We ran r2SCAN on orthorhombic Ca₂Ni₂In (space group Immm) and found that its stiffness coefficient c11 is 113 GPa, its stiffness coefficient c12 is 59.8 GPa, its stiffness coefficient c13 is 51.9 GPa, its stiffness coefficient c22 is 110 GPa, its stiffness coefficient c23 is 33.3 GPa and its stiffness coefficient c33 is 75.9 GPa.
We ran r2SCAN on Sr2AuIn7 (space group P4mm) and found that its stiffness coefficient c11 is 64.8 GPa, its stiffness coefficient c12 is 38.9 GPa, its stiffness coefficient c13 is 34.6 GPa, its stiffness coefficient c33 is 90.8 GPa, its stiffness coefficient c44 is 16.3 GPa and its stiffness coefficient c66 is 21.3 GPa.
When orthorhombic Sc₂ZrN (space group Immm) is calculated with r2SCAN (remark: elastically unstable), the stiffness coefficient c11 is 194 GPa, the stiffness coefficient c12 is 66.0 GPa, the stiffness coefficient c13 is 28.3 GPa, the stiffness coefficient c22 is 259 GPa, the stiffness coefficient c23 is 70.4 GPa and the stiffness coefficient c33 is 170 GPa.
When Ba3Si4P6 (space group P21/m) is calculated with r2SCAN, the stiffness coefficient c46 is 0.0 GPa.
When tetragonal SrRuRhSi₂ (space group I4̄m2) is calculated with r2SCAN, the stiffness coefficient c11 is 229 GPa, the stiffness coefficient c12 is 89.5 GPa, the stiffness coefficient c13 is 45.0 GPa, the stiffness coefficient c33 is 89.9 GPa, the stiffness coefficient c44 is 72.1 GPa and the stiffness coefficient c66 is 113 GPa.
When Ba2ScTaS6 (space group P21/c) is calculated with r2SCAN, the stiffness coefficient c44 is 36.5 GPa, the stiffness coefficient c55 is 37.2 GPa, the stiffness coefficient c66 is 37.6 GPa, the stiffness coefficient c15 is -1.3 GPa, the stiffness coefficient c25 is -1.1 GPa and the stiffness coefficient c35 is 0.8 GPa.
When tetragonal SrAu₃In₄ (space group P4/mmm) is calculated with r2SCAN, the stiffness coefficient c11 is 99.1 GPa, the stiffness coefficient c12 is 44.8 GPa, the stiffness coefficient c13 is 60.9 GPa, the stiffness coefficient c33 is 101 GPa, the stiffness coefficient c44 is 24.6 GPa and the stiffness coefficient c66 is 21.0 GPa.
We ran r2SCAN on tetragonal YNi₄In₈ (space group I4/mmm) and found that its stiffness coefficient c11 is 170 GPa, its stiffness coefficient c12 is 78.4 GPa, its stiffness coefficient c13 is 58.0 GPa, its stiffness coefficient c33 is 160 GPa, its stiffness coefficient c44 is 37.4 GPa and its stiffness coefficient c66 is 44.2 GPa.
We ran r2SCAN+rVV10 on monoclinic ordered SnSe₀.₅S₀.₅ (space group P2₁/m) and found that its stiffness coefficient c46 is 0.2 GPa.
When AgIn4 (space group I4/m) is calculated with r2SCAN, the stiffness coefficient c16 is 1.3 GPa.
When trigonal CaYRh₂As₂ (space group P3̄m1) is calculated with r2SCAN, the stiffness coefficient c11 is 189 GPa, the stiffness coefficient c12 is 141 GPa, the stiffness coefficient c13 is 58.8 GPa, the stiffness coefficient c33 is 97.3 GPa, the stiffness coefficient c44 is 31.7 GPa and the stiffness coefficient c14 is -2.1 GPa.
When monoclinic Ca₂PdSi (space group P2₁/m) is calculated with r2SCAN, the stiffness coefficient c44 is 14.3 GPa, the stiffness coefficient c55 is 21.8 GPa, the stiffness coefficient c66 is 15.6 GPa, the stiffness coefficient c15 is 2.8 GPa, the stiffness coefficient c25 is -12.9 GPa and the stiffness coefficient c35 is -5.7 GPa.
We ran r2SCAN on monoclinic In₂F₃ (space group C2/m) and found that its stiffness coefficient c44 is 17.8 GPa, its stiffness coefficient c55 is 17.1 GPa, its stiffness coefficient c66 is 16.8 GPa, its stiffness coefficient c15 is -5.0 GPa, its stiffness coefficient c25 is -7.6 GPa and its stiffness coefficient c35 is -7.9 GPa.
When Sc3CoGa3Ge2 (space group P-62m) is calculated with r2SCAN, the stiffness coefficient c11 is 191 GPa, the stiffness coefficient c12 is 58.8 GPa, the stiffness coefficient c13 is 64.3 GPa, the stiffness coefficient c33 is 208 GPa and the stiffness coefficient c44 is 95.0 GPa.
When InSbO4 (space group P21/c) is calculated with r2SCAN, the stiffness coefficient c46 is -47.7 GPa.
When tetragonal ordered VW₀.₂Mo₀.₈ (space group P4/mmm) is calculated with r2SCAN, the stiffness coefficient c11 is 401 GPa, the stiffness coefficient c12 is 162 GPa, the stiffness coefficient c13 is 163 GPa, the stiffness coefficient c33 is 399 GPa, the stiffness coefficient c44 is 41.9 GPa and the stiffness coefficient c66 is 43.5 GPa.